Relaxed structures from a DFT study of these cases:
- the reaction Zr* + DME(g) → Zr(DME)* (DME = 1,2-dimethoxyethane) at a top Zr atom (originally bonded to 6 F; already out on the surface, 6.4 Å from its lattice site) on fluorinated monoclinic ZrO2(-111), with 18.0 F per nm²
- the reaction Zr(DME)* + 4 F* → Zr vacancy + ZrF4(DME)(g) (DME = 1,2-dimethoxyethane) at a top Zr atom (originally bonded to 6 F; already out on the surface, 6.4 Å from its lattice site) on fluorinated monoclinic ZrO2(-111), with 18.0 F per nm²
- the reaction Zr* + 4 F* → Zr vacancy + ZrF4(g) at a top Zr atom (originally bonded to 6 F; already out on the surface, 6.4 Å from its lattice site) on fluorinated monoclinic ZrO2(-111), with 18.0 F per nm²
- the reaction Zr* + 4 F* + DME(g) → Zr vacancy + ZrF4(DME)(g) (DME = 1,2-dimethoxyethane) at a top Zr atom (originally bonded to 6 F; already out on the surface, 6.4 Å from its lattice site) on fluorinated monoclinic ZrO2(-111), with 18.0 F per nm²
- a top Zr atom (originally bonded to 6 F; already out on the surface, 6.4 Å from its lattice site) carrying 1 DME (DME = 1,2-dimethoxyethane) on fluorinated monoclinic ZrO2(-111), with 18.0 F per nm²

They can include metastable forms and reference structures, such as a clean host or a free molecule. Learned potentials proposed many of the starting structures, and made any amorphous part.

A slab (C4F48H10O50Zr36), relaxed in r2SCAN+rVV10 with the first 48 atoms held:
148
Lattice="11.9703 0 0 -4.9808 11.1149 0 0 0 30" pbc="T T F"
F 9.416 1.998 6.005
F 3.769 5.708 6.004
F -1.879 9.416 6
F 6.556 1.361 6.582
F 0.907 5.067 6.582
F 7.224 8.771 6.582
F 2.499 2.951 6.812
F 8.819 6.657 6.812
F 3.168 10.36 6.813
F -0.054 2.424 6.918
F 6.268 6.127 6.92
F 0.618 9.832 6.919
F 1.662 0.015 7.116
F 7.983 3.722 7.116
F 2.332 7.427 7.116
F 10.669 0.321 7.457
F 5.018 4.027 7.457
F -0.633 7.733 7.457
Zr 9.733 2.516 7.792
Zr 4.082 6.221 7.793
Zr -1.568 9.925 7.79
O 4.276 0.652 7.855
O -1.375 4.358 7.854
O 4.945 8.062 7.856
Zr 6.382 0.217 8.083
Zr 0.73 3.923 8.081
Zr 7.05 7.628 8.082
Zr 3.832 2.529 8.253
Zr -1.818 6.235 8.253
Zr 4.502 9.94 8.254
F 8.421 0.907 8.529
F 2.77 4.612 8.528
F -2.88 8.319 8.529
Zr 0.496 0.382 8.725
Zr 6.815 4.087 8.724
Zr 1.165 7.793 8.724
F 1.828 2.098 8.913
F 8.149 5.802 8.914
F 2.499 9.507 8.915
O 5.924 2.207 8.965
O 0.273 5.912 8.964
O 6.593 9.617 8.966
O -0.662 2.122 9.224
O 5.658 5.827 9.225
O 0.008 9.533 9.225
O 8.57 3.279 9.473
O 2.92 6.984 9.473
O -2.73 10.69 9.473
O 3.826 2.975 10.209
O -1.803 6.613 10.205
O 4.533 10.387 10.183
O 6.606 0.25 10.497
O 0.986 3.916 10.53
O 7.356 7.661 10.507
O 0.236 0.273 10.812
O 6.539 4.014 10.838
O 0.888 7.702 10.841
Zr 5.485 2.052 11.145
Zr -0.058 5.698 11.131
Zr 6.234 9.418 11.123
O 4.928 7.872 11.214
Zr -0.318 2.285 11.343
Zr 6.038 6.08 11.327
O 4.213 0.47 11.358
Zr 0.373 9.78 11.361
O 9.652 1.742 11.523
Zr 8.599 3.58 11.536
O -1.352 4.107 11.511
Zr 2.964 7.248 11.534
O 4.094 5.448 11.577
O -1.586 9.162 11.593
Zr -2.715 10.966 11.569
Zr 8.391 0.158 11.666
Zr -2.864 7.571 11.738
Zr 2.775 3.88 11.814
O 8.113 5.64 12.027
O 2.436 9.347 12.004
O 1.747 1.954 12.098
O 7.251 1.985 12.323
O 1.709 5.672 12.34
O -3.996 9.385 12.403
O -1.137 6.632 12.641
O 4.461 2.948 12.744
O 5.159 10.316 12.651
O -0.403 1.428 13.357
O 6.113 6.456 13.391
O 0.516 10.186 13.434
O 8.631 3.739 13.643
O 3.464 7.645 13.556
O 8.143 0.117 13.811
O -2.44 11.084 13.76
O -3.178 7.363 13.882
O 2.309 3.669 13.992
F 0.918 7.552 13.986
Zr 2.298 9.274 14.137
Zr 1.391 1.748 14.243
Zr 7.801 5.535 14.174
F 6.32 3.877 14.335
F 0.018 5.018 14.285
Zr 10.355 0.042 14.447
Zr 7.661 2.095 14.436
F 5.573 1.466 14.604
Zr -1.114 6.864 14.606
F 6.372 8.873 14.584
Zr -3.421 9.289 14.732
Zr 4.31 3.415 14.788
O 4.013 5.392 14.871
Zr 1.908 5.68 14.894
O -1.355 8.824 14.888
Zr 4.93 7.238 15.027
O 9.566 1.745 15.142
Zr -0.628 10.767 15.179
F -4.619 11.02 15.19
F 4.114 9.462 15.27
F 3.244 1.719 15.435
F -2.468 5.598 15.501
F 0.501 2.425 15.801
F 6.658 6.044 15.778
F 2.719 7.396 15.831
F 1.154 9.64 15.789
F 0.26 6.571 16.112
F 8.034 3.297 16.232
F -2.453 10.516 16.202
F 7.417 0.942 16.25
F 8.209 8.305 16.343
F 2.058 4.628 16.473
F 5.078 3.306 16.567
F 10.315 0.101 16.763
F 5.087 7.631 16.903
F 4.819 0.238 16.952
Zr 9.157 1.735 17.191
H 2.914 9.366 17.854
F 10.403 2.878 18.048
H 6.02 1.782 18.06
H 6.708 4.239 18.095
H 4.643 9.686 18.145
C 3.641 9.828 18.524
O 8.359 0.142 18.596
H 8.407 4.532 18.577
O 7.788 2.593 18.791
C 7.486 4.011 18.822
C 6.617 1.769 18.971
H 1.403 10.763 19.009
C 7.124 0.39 19.315
H 3.55 9.419 19.53
H 6.026 2.168 19.799
H 7.166 4.26 19.834
H 7.353 0.285 20.378

A slab (C4F48H10O50Zr36), relaxed in r2SCAN+rVV10 with the first 48 atoms held:
148
Lattice="11.9703 0 0 -4.9808 11.1149 0 0 0 30" pbc="T T F"
F 9.416 1.998 6.005
F 3.769 5.708 6.004
F -1.879 9.416 6
F 6.556 1.361 6.582
F 0.907 5.067 6.582
F 7.224 8.771 6.582
F 2.499 2.951 6.812
F 8.819 6.657 6.812
F 3.168 10.36 6.813
F -0.054 2.424 6.918
F 6.268 6.127 6.92
F 0.618 9.832 6.919
F 1.662 0.015 7.116
F 7.983 3.722 7.116
F 2.332 7.427 7.116
F 10.669 0.321 7.457
F 5.018 4.027 7.457
F -0.633 7.733 7.457
Zr 9.733 2.516 7.792
Zr 4.082 6.221 7.793
Zr -1.568 9.925 7.79
O 4.276 0.652 7.855
O -1.375 4.358 7.854
O 4.945 8.062 7.856
Zr 6.382 0.217 8.083
Zr 0.73 3.923 8.081
Zr 7.05 7.628 8.082
Zr 3.832 2.529 8.253
Zr -1.818 6.235 8.253
Zr 4.502 9.94 8.254
F 8.421 0.907 8.529
F 2.77 4.612 8.528
F -2.88 8.319 8.529
Zr 0.496 0.382 8.725
Zr 6.815 4.087 8.724
Zr 1.165 7.793 8.724
F 1.828 2.098 8.913
F 8.149 5.802 8.914
F 2.499 9.507 8.915
O 5.924 2.207 8.965
O 0.273 5.912 8.964
O 6.593 9.617 8.966
O -0.662 2.122 9.224
O 5.658 5.827 9.225
O 0.008 9.533 9.225
O 8.57 3.279 9.473
O 2.92 6.984 9.473
O -2.73 10.69 9.473
O 3.826 2.967 10.214
O -1.801 6.612 10.2
O 4.53 10.39 10.19
O 6.619 0.243 10.506
O 0.986 3.915 10.537
O 7.348 7.661 10.506
O 0.234 0.28 10.818
O 6.542 4.014 10.833
O 0.893 7.702 10.844
Zr -0.059 5.695 11.129
Zr 6.228 9.429 11.14
Zr 5.489 2.049 11.151
O 4.925 7.877 11.238
Zr -0.316 2.291 11.35
Zr 6.034 6.081 11.316
O 4.219 0.469 11.351
Zr 0.386 9.781 11.366
O 9.653 1.742 11.526
Zr 8.597 3.572 11.525
O -1.361 4.108 11.507
Zr 2.962 7.243 11.532
O 4.087 5.444 11.555
O -1.576 9.16 11.583
Zr -2.708 10.962 11.562
Zr 8.401 0.15 11.687
Zr -2.859 7.58 11.721
Zr 2.791 3.874 11.824
O 8.113 5.633 12.018
O 2.461 9.34 12.023
O 1.744 1.948 12.094
O 7.263 1.987 12.313
O 1.703 5.661 12.35
O -3.988 9.387 12.386
O -1.145 6.622 12.629
O 5.172 10.335 12.677
O 4.504 2.965 12.758
O -0.441 1.522 13.402
O 6.084 6.419 13.378
O 0.536 10.201 13.419
O 3.4 7.553 13.567
O 8.628 3.737 13.684
O -2.423 11.09 13.734
O 8.141 0.135 13.87
O -3.18 7.371 13.855
F 0.885 7.574 13.947
O 2.332 3.67 13.987
Zr 7.781 5.574 14.137
Zr 1.417 1.744 14.223
Zr 2.293 9.244 14.15
F 0.018 5.029 14.297
Zr 7.689 2.109 14.433
Zr 10.349 0.099 14.498
F 6.362 3.888 14.514
F 5.63 1.461 14.644
Zr -1.128 6.872 14.594
F 6.427 8.806 14.6
Zr -3.406 9.285 14.738
Zr 4.316 3.432 14.835
Zr 1.933 5.744 14.819
O 4.018 5.404 14.909
O -1.344 8.834 14.854
Zr 4.93 7.258 15.056
F -4.583 11.013 15.089
F 4.156 9.402 15.174
Zr -0.617 10.78 15.169
O 9.477 1.722 15.34
F 3.264 1.706 15.4
F -2.497 5.599 15.485
F 6.694 6.112 15.772
F 2.673 7.456 15.815
F 1.162 9.688 15.772
F 0.581 2.344 15.851
F 0.235 6.632 16.089
F -2.446 10.524 16.187
F -3.652 8.257 16.339
F 7.364 2.28 16.444
F 1.96 4.694 16.413
H -0.795 3.792 16.567
F 5.456 11.013 16.619
F 4.879 3.368 16.67
F 4.842 0.292 16.908
F 5.036 7.583 16.921
Zr 9.149 1.379 17.438
C -1.131 4.088 17.555
F 2.995 11.002 17.571
O 9.462 3.649 17.691
H -1.1 5.171 17.654
H 6.837 3.87 18.198
H -0.519 3.61 18.321
H 5.697 1.796 18.499
H 8.795 5.289 18.759
F 10.412 1.388 18.871
C 8.864 4.205 18.877
C 7.503 3.604 19.024
O 7.673 2.174 19.05
H 6.574 0.454 19.27
C 6.397 1.523 19.287
H 9.502 3.958 19.733
H 7.055 3.926 19.967
H 6.036 1.844 20.265

A slab (C4F48H10O50Zr36), relaxed in r2SCAN+rVV10 with the first 48 atoms held:
148
Lattice="11.9703 0 0 -4.9808 11.1149 0 0 0 30" pbc="T T F"
F 9.416 1.998 6.005
F 3.769 5.708 6.004
F -1.879 9.416 6
F 6.556 1.361 6.582
F 0.907 5.067 6.582
F 7.224 8.771 6.582
F 2.499 2.951 6.812
F 8.819 6.657 6.812
F 3.168 10.36 6.813
F -0.054 2.424 6.918
F 6.268 6.127 6.92
F 0.618 9.832 6.919
F 1.662 0.015 7.116
F 7.983 3.722 7.116
F 2.332 7.427 7.116
F 10.669 0.321 7.457
F 5.018 4.027 7.457
F -0.633 7.733 7.457
Zr 9.733 2.516 7.792
Zr 4.082 6.221 7.793
Zr -1.568 9.925 7.79
O 4.276 0.652 7.855
O -1.375 4.358 7.854
O 4.945 8.062 7.856
Zr 6.382 0.217 8.083
Zr 0.73 3.923 8.081
Zr 7.05 7.628 8.082
Zr 3.832 2.529 8.253
Zr -1.818 6.235 8.253
Zr 4.502 9.94 8.254
F 8.421 0.907 8.529
F 2.77 4.612 8.528
F -2.88 8.319 8.529
Zr 0.496 0.382 8.725
Zr 6.815 4.087 8.724
Zr 1.165 7.793 8.724
F 1.828 2.098 8.913
F 8.149 5.802 8.914
F 2.499 9.507 8.915
O 5.924 2.207 8.965
O 0.273 5.912 8.964
O 6.593 9.617 8.966
O -0.662 2.122 9.224
O 5.658 5.827 9.225
O 0.008 9.533 9.225
O 8.57 3.279 9.473
O 2.92 6.984 9.473
O -2.73 10.69 9.473
O 3.831 2.971 10.21
O -1.801 6.617 10.203
O 4.528 10.388 10.186
O 6.614 0.247 10.507
O 0.988 3.921 10.534
O 7.347 7.664 10.502
O 0.236 0.274 10.807
O 6.54 4.011 10.841
O 0.892 7.705 10.844
Zr -0.064 5.7 11.132
Zr 6.23 9.425 11.128
Zr 5.491 2.049 11.154
O 4.923 7.878 11.239
Zr -0.318 2.287 11.336
Zr 6.037 6.082 11.323
O 4.215 0.466 11.354
Zr 0.38 9.782 11.37
O 9.652 1.744 11.526
Zr 8.595 3.579 11.54
O -1.355 4.108 11.508
Zr 2.962 7.251 11.531
O 4.089 5.448 11.569
O -1.58 9.161 11.595
Zr -2.711 10.96 11.558
Zr 8.395 0.158 11.682
Zr -2.866 7.575 11.733
Zr 2.786 3.877 11.81
O 8.111 5.649 12.015
O 2.45 9.344 12.027
O 1.761 1.949 12.076
O 7.255 1.979 12.341
O 1.703 5.674 12.355
O -3.993 9.384 12.393
O -1.145 6.632 12.637
O 5.161 10.327 12.659
O 4.47 2.934 12.75
O -0.379 1.422 13.334
O 6.099 6.443 13.384
O 0.524 10.203 13.437
O 8.613 3.76 13.638
O 3.388 7.566 13.579
O 8.148 0.124 13.849
O -2.458 11.087 13.757
O -3.181 7.37 13.88
O 2.317 3.673 13.967
F 0.88 7.581 13.977
Zr 1.411 1.751 14.195
Zr 7.787 5.548 14.159
Zr 2.29 9.27 14.158
F 6.319 3.876 14.349
F 0.023 5.04 14.287
Zr 10.327 0.085 14.456
Zr 7.676 2.1 14.465
Zr -1.127 6.876 14.605
F 6.414 8.823 14.578
F 5.608 1.467 14.674
Zr -3.429 9.298 14.736
Zr 4.313 3.426 14.81
Zr 1.938 5.749 14.795
O 4.02 5.399 14.882
O -1.366 8.838 14.895
Zr 4.932 7.249 15.04
O 9.626 1.848 15.062
F 4.159 9.415 15.199
Zr -0.625 10.777 15.203
F -4.65 11.02 15.207
F 3.229 1.727 15.433
F -2.476 5.6 15.508
F 0.477 2.437 15.759
F 6.668 6.064 15.778
F 2.69 7.424 15.839
F 1.151 9.668 15.791
F 0.228 6.593 16.111
F 8 3.33 16.243
F -2.478 10.541 16.207
F 7.631 0.974 16.334
F 2.011 4.672 16.395
F -3.722 8.304 16.362
F 5.046 3.34 16.582
F 10.162 0.119 16.717
F 4.799 0.259 16.95
F 5.083 7.633 16.9
Zr 9.301 1.938 17.181
H 0.347 3.677 17.517
H 1.149 1.122 17.698
H 7.715 4.669 17.855
O 9.662 4.003 18.082
H 11.803 0.011 18.162
O -0.658 2.008 18.235
H 8.918 5.938 18.179
C 0.325 0.95 18.386
C 8.594 4.928 18.43
C -0.079 3.32 18.454
F 8.479 1.464 18.826
H -0.884 5.237 18.942
C -1.184 4.186 18.964
H 0.709 3.238 19.204
H 0.673 0.964 19.419
H 8.396 4.831 19.499
H -1.496 3.904 19.974

A slab (C4F48H10O50Zr36), relaxed in r2SCAN+rVV10 with the first 48 atoms held:
148
Lattice="11.9703 0 0 -4.9808 11.1149 0 0 0 30" pbc="T T F"
F 9.416 1.998 6.005
F 3.769 5.708 6.004
F -1.879 9.416 6
F 6.556 1.361 6.582
F 0.907 5.067 6.582
F 7.224 8.771 6.582
F 2.499 2.951 6.812
F 8.819 6.657 6.812
F 3.168 10.36 6.813
F -0.054 2.424 6.918
F 6.268 6.127 6.92
F 0.618 9.832 6.919
F 1.662 0.015 7.116
F 7.983 3.722 7.116
F 2.332 7.427 7.116
F 10.669 0.321 7.457
F 5.018 4.027 7.457
F -0.633 7.733 7.457
Zr 9.733 2.516 7.792
Zr 4.082 6.221 7.793
Zr -1.568 9.925 7.79
O 4.276 0.652 7.855
O -1.375 4.358 7.854
O 4.945 8.062 7.856
Zr 6.382 0.217 8.083
Zr 0.73 3.923 8.081
Zr 7.05 7.628 8.082
Zr 3.832 2.529 8.253
Zr -1.818 6.235 8.253
Zr 4.502 9.94 8.254
F 8.421 0.907 8.529
F 2.77 4.612 8.528
F -2.88 8.319 8.529
Zr 0.496 0.382 8.725
Zr 6.815 4.087 8.724
Zr 1.165 7.793 8.724
F 1.828 2.098 8.913
F 8.149 5.802 8.914
F 2.499 9.507 8.915
O 5.924 2.207 8.965
O 0.273 5.912 8.964
O 6.593 9.617 8.966
O -0.662 2.122 9.224
O 5.658 5.827 9.225
O 0.008 9.533 9.225
O 8.57 3.279 9.473
O 2.92 6.984 9.473
O -2.73 10.69 9.473
O 3.826 2.968 10.214
O -1.802 6.612 10.2
O 4.53 10.39 10.188
O 6.617 0.245 10.504
O 0.986 3.915 10.536
O 7.35 7.66 10.506
O 0.235 0.28 10.817
O 6.543 4.014 10.833
O 0.891 7.702 10.843
Zr -0.059 5.695 11.129
Zr 6.229 9.427 11.136
Zr 5.489 2.05 11.151
O 4.925 7.876 11.231
Zr -0.317 2.289 11.349
Zr 6.033 6.081 11.316
O 4.218 0.472 11.352
Zr 0.383 9.782 11.364
O 9.652 1.74 11.524
Zr 8.598 3.57 11.526
O -1.361 4.107 11.509
Zr 2.962 7.244 11.532
O 4.089 5.445 11.557
O -1.579 9.162 11.584
Zr -2.71 10.966 11.566
Zr 8.398 0.149 11.685
Zr -2.858 7.582 11.722
Zr 2.791 3.875 11.824
O 8.114 5.631 12.019
O 2.455 9.34 12.017
O 1.743 1.952 12.099
O 7.263 1.987 12.316
O 1.704 5.663 12.347
O -3.99 9.39 12.389
O -1.145 6.625 12.629
O 5.165 10.324 12.671
O 4.505 2.968 12.758
O -0.437 1.501 13.392
O 6.089 6.427 13.379
O 0.53 10.2 13.419
O 3.406 7.565 13.562
O 8.631 3.732 13.687
O -2.422 11.096 13.739
O 8.136 0.126 13.861
O -3.18 7.375 13.857
O 2.33 3.673 13.986
F 0.886 7.571 13.953
Zr 7.786 5.573 14.135
Zr 2.29 9.247 14.146
Zr 1.406 1.754 14.228
F 0.018 5.032 14.291
Zr 7.697 2.101 14.437
Zr 10.359 0.07 14.491
F 6.37 3.885 14.52
F 5.63 1.464 14.647
Zr -1.125 6.873 14.595
F 6.419 8.835 14.602
Zr -3.401 9.292 14.739
Zr 4.317 3.433 14.832
Zr 1.928 5.735 14.829
O 4.018 5.406 14.894
O -1.342 8.835 14.859
Zr 4.928 7.258 15.051
F -4.571 11.028 15.106
F 4.145 9.401 15.184
Zr -0.615 10.785 15.175
O 9.485 1.69 15.324
F 3.256 1.717 15.41
F -2.495 5.603 15.486
F 0.532 2.391 15.827
F 6.701 6.115 15.769
F 2.675 7.445 15.814
F 1.164 9.693 15.774
F 0.232 6.619 16.095
F -2.436 10.524 16.195
F -3.663 8.267 16.339
F 1.979 4.684 16.42
F 7.381 2.249 16.46
F 5.475 10.986 16.619
F 4.897 3.398 16.662
F 4.851 0.307 16.908
F 5.037 7.571 16.919
H -0.579 3.697 17.114
Zr 9.188 1.364 17.425
O 9.385 3.663 17.559
F 3.024 10.997 17.596
H -1.26 5.253 17.653
C -1.253 4.178 17.819
H 7.453 4.321 17.766
C 8.362 4.29 18.369
H 5.882 2.538 18.55
H 8.667 5.31 18.609
H 6.288 0.825 18.762
F 10.509 1.477 18.804
H -0.951 3.94 18.839
O 7.846 2.099 19.145
C 6.419 1.82 19.17
C 8.172 3.432 19.593
H 6.09 1.863 20.208
H 9.095 3.347 20.169
H 7.374 3.807 20.234

A slab (C4F48H10O50Zr36), relaxed in r2SCAN+rVV10 with the first 48 atoms held:
148
Lattice="11.9703 0 0 -4.9808 11.1149 0 0 0 30" pbc="T T F"
F 9.416 1.998 6.005
F 3.769 5.708 6.004
F -1.879 9.416 6
F 6.556 1.361 6.582
F 0.907 5.067 6.582
F 7.224 8.771 6.582
F 2.499 2.951 6.812
F 8.819 6.657 6.812
F 3.168 10.36 6.813
F -0.054 2.424 6.918
F 6.268 6.127 6.92
F 0.618 9.832 6.919
F 1.662 0.015 7.116
F 7.983 3.722 7.116
F 2.332 7.427 7.116
F 10.669 0.321 7.457
F 5.018 4.027 7.457
F -0.633 7.733 7.457
Zr 9.733 2.516 7.792
Zr 4.082 6.221 7.793
Zr -1.568 9.925 7.79
O 4.276 0.652 7.855
O -1.375 4.358 7.854
O 4.945 8.062 7.856
Zr 6.382 0.217 8.083
Zr 0.73 3.923 8.081
Zr 7.05 7.628 8.082
Zr 3.832 2.529 8.253
Zr -1.818 6.235 8.253
Zr 4.502 9.94 8.254
F 8.421 0.907 8.529
F 2.77 4.612 8.528
F -2.88 8.319 8.529
Zr 0.496 0.382 8.725
Zr 6.815 4.087 8.724
Zr 1.165 7.793 8.724
F 1.828 2.098 8.913
F 8.149 5.802 8.914
F 2.499 9.507 8.915
O 5.924 2.207 8.965
O 0.273 5.912 8.964
O 6.593 9.617 8.966
O -0.662 2.122 9.224
O 5.658 5.827 9.225
O 0.008 9.533 9.225
O 8.57 3.279 9.473
O 2.92 6.984 9.473
O -2.73 10.69 9.473
O 3.853 2.981 10.181
O -1.818 6.658 10.219
O 4.535 10.38 10.205
O 6.674 0.234 10.533
O 0.996 3.954 10.512
O 7.353 7.629 10.617
O 0.226 0.293 10.832
O 6.55 4.009 10.828
O 0.904 7.717 10.834
Zr 5.553 2.014 11.126
O 4.238 0.459 11.235
Zr -0.136 5.756 11.152
Zr 6.243 9.432 11.175
Zr -0.272 2.362 11.28
O -1.399 4.15 11.318
O 4.926 7.862 11.285
Zr 0.38 9.779 11.328
Zr 6.064 6.06 11.432
Zr 8.606 3.568 11.485
Zr 2.991 7.265 11.494
O 9.757 1.747 11.612
O 4.083 5.44 11.649
O -1.575 9.153 11.596
Zr -2.691 10.979 11.556
Zr 2.772 3.836 11.742
Zr 8.478 0.159 11.77
Zr -2.847 7.559 11.867
O 1.71 1.932 12.076
O 2.479 9.309 12.05
O 8.115 5.558 12.156
O 7.36 1.984 12.315
O 1.67 5.7 12.349
O -3.961 9.416 12.418
O 4.407 2.847 12.621
O -1.134 6.577 12.734
O 5.18 10.301 12.712
F -0.248 2.697 13.393
O 0.49 10.193 13.367
O 6.106 6.51 13.476
F 8.948 3.672 13.613
O 2.703 0.137 13.658
O 3.294 7.432 13.666
O 8.111 0.049 13.938
O 2.446 3.768 13.911
O 6.426 3.896 13.993
O -3.232 7.418 13.977
F 0.804 7.627 14.1
Zr 2.173 9.283 14.123
Zr 1.43 1.794 14.31
Zr 7.757 5.435 14.327
Zr 2.135 5.785 14.44
O 0.202 0.16 14.455
O 5.628 1.465 14.547
Zr 7.538 2.118 14.54
Zr 4.572 3.364 14.583
F 6.272 8.883 14.719
Zr -3.509 9.496 14.684
Zr 5.233 10.884 14.749
Zr -1.207 7.06 14.809
O -1.455 9.053 14.795
F 0.221 5.342 14.907
F 9.67 1.709 14.966
Zr -0.643 10.98 15.035
O 4.08 5.312 15.102
Zr 4.934 7.165 15.166
F 3.932 9.214 15.334
F 3.284 1.895 15.401
F -2.438 5.549 15.455
F 7.943 3.671 15.845
F 1.1 9.834 15.777
F 0.789 2.565 15.939
F 6.694 6.167 15.89
F 2.442 7.077 15.975
F -2.6 10.868 16.055
F -3.771 8.58 16.349
F 7.408 1.193 16.419
F 5.289 3.077 16.603
F -0.5 7.237 16.595
F 5.448 10.794 16.668
F 4.793 0.523 16.953
F 4.947 7.56 17.027
H 3.079 10.106 17.606
H 9.976 2.041 17.779
Zr 6.158 1.8 18.082
H 0.536 9.136 18.058
H 8.89 3.358 18.324
C 9.358 2.418 18.595
F 6.683 3.507 18.742
C 2.887 10.26 18.668
O 1.555 10.784 18.842
H 9.798 0.032 18.9
O 8.293 1.471 18.857
C 0.536 9.763 18.949
H -0.413 10.279 19.058
H 2.978 9.305 19.188
C 8.782 0.175 19.268
F 4.792 1.627 19.392
H 9.949 2.537 19.504
H 0.747 9.166 19.837
H 8.762 0.147 20.36

A slab (C4F48H10O50Zr36), relaxed in r2SCAN+rVV10 with the first 48 atoms held:
148
Lattice="11.9703 0 0 -4.9808 11.1149 0 0 0 30" pbc="T T F"
F 9.416 1.998 6.005
F 3.769 5.708 6.004
F -1.879 9.416 6
F 6.556 1.361 6.582
F 0.907 5.067 6.582
F 7.224 8.771 6.582
F 2.499 2.951 6.812
F 8.819 6.657 6.812
F 3.168 10.36 6.813
F -0.054 2.424 6.918
F 6.268 6.127 6.92
F 0.618 9.832 6.919
F 1.662 0.015 7.116
F 7.983 3.722 7.116
F 2.332 7.427 7.116
F 10.669 0.321 7.457
F 5.018 4.027 7.457
F -0.633 7.733 7.457
Zr 9.733 2.516 7.792
Zr 4.082 6.221 7.793
Zr -1.568 9.925 7.79
O 4.276 0.652 7.855
O -1.375 4.358 7.854
O 4.945 8.062 7.856
Zr 6.382 0.217 8.083
Zr 0.73 3.923 8.081
Zr 7.05 7.628 8.082
Zr 3.832 2.529 8.253
Zr -1.818 6.235 8.253
Zr 4.502 9.94 8.254
F 8.421 0.907 8.529
F 2.77 4.612 8.528
F -2.88 8.319 8.529
Zr 0.496 0.382 8.725
Zr 6.815 4.087 8.724
Zr 1.165 7.793 8.724
F 1.828 2.098 8.913
F 8.149 5.802 8.914
F 2.499 9.507 8.915
O 5.924 2.207 8.965
O 0.273 5.912 8.964
O 6.593 9.617 8.966
O -0.662 2.122 9.224
O 5.658 5.827 9.225
O 0.008 9.533 9.225
O 8.57 3.279 9.473
O 2.92 6.984 9.473
O -2.73 10.69 9.473
O 3.842 2.964 10.204
O -1.814 6.652 10.203
O 4.537 10.384 10.197
O 6.67 0.245 10.535
O 0.993 3.936 10.524
O 7.345 7.637 10.566
O 0.224 0.302 10.826
O 6.551 4.002 10.822
O 0.893 7.708 10.839
Zr 5.534 2.027 11.129
Zr -0.105 5.747 11.16
Zr 6.234 9.427 11.16
O 4.242 0.465 11.267
Zr -0.264 2.357 11.286
O 4.909 7.868 11.255
Zr 0.387 9.781 11.335
O -1.399 4.151 11.359
Zr 6.034 6.077 11.358
Zr 8.616 3.559 11.483
Zr 2.962 7.237 11.534
Zr -2.696 10.987 11.55
O 9.736 1.753 11.614
O 4.083 5.428 11.599
O -1.568 9.166 11.581
Zr 8.468 0.139 11.749
Zr 2.774 3.852 11.801
Zr -2.842 7.585 11.8
O 1.727 1.92 12.087
O 8.091 5.564 12.105
O 2.45 9.303 12.055
O 7.333 1.999 12.35
O 1.669 5.665 12.354
O -3.957 9.415 12.378
O 4.491 2.885 12.698
O -1.169 6.623 12.685
O 5.198 10.31 12.694
F -0.265 2.617 13.397
O 6.051 6.507 13.411
O 0.489 10.196 13.395
O 3.303 7.46 13.638
O 2.725 0.098 13.674
F 8.875 3.697 13.695
O 8.119 0.029 13.852
O 2.444 3.726 13.939
O -3.26 7.432 13.915
F 0.8 7.565 14.138
Zr 7.672 5.543 14.195
Zr 2.185 9.217 14.158
Zr 1.451 1.782 14.324
O 6.5 3.862 14.283
O 0.24 0.11 14.403
Zr 7.578 2.005 14.497
F 0.004 5.227 14.543
Zr 4.562 3.381 14.681
Zr 2.022 5.708 14.701
Zr -1.259 6.966 14.749
F 6.272 8.86 14.675
Zr -3.514 9.465 14.667
Zr 5.271 10.899 14.724
O 5.685 1.45 14.805
O -1.457 8.979 14.812
F 9.673 1.724 14.972
Zr -0.66 10.891 15.037
O 4.118 5.33 15.065
Zr 4.872 7.2 15.171
F 3.969 9.301 15.321
F 3.293 1.845 15.431
F 9.356 5.536 15.472
F 6.671 6.21 15.839
F 1.016 9.722 15.791
F 2.612 7.356 15.902
F 0.662 2.351 15.958
F -2.559 10.793 16.084
F 7.636 0.595 16.23
F -3.782 8.537 16.326
F 7.598 2.985 16.437
F 1.811 4.871 16.391
F -0.38 7.009 16.473
F 5.597 10.797 16.628
F 5.111 3.113 16.779
F 4.975 7.622 17.029
F 4.822 0.467 17.075
Zr 6.413 1.671 17.565
H 3.457 10.041 17.747
H 10.368 2.371 17.9
H 9.056 3.561 18.121
H 0.983 8.997 18.096
O 8.53 1.606 18.482
C 9.515 2.661 18.516
C 3.167 10.386 18.739
O 1.788 10.825 18.714
C 0.862 9.727 18.896
H -0.141 10.14 18.881
H 10.02 0.255 18.972
C 8.969 0.44 19.201
F 5.987 2.385 19.269
H 3.263 9.561 19.446
H 9.821 2.823 19.551
H 1.067 9.274 19.866
H 8.835 0.632 20.27
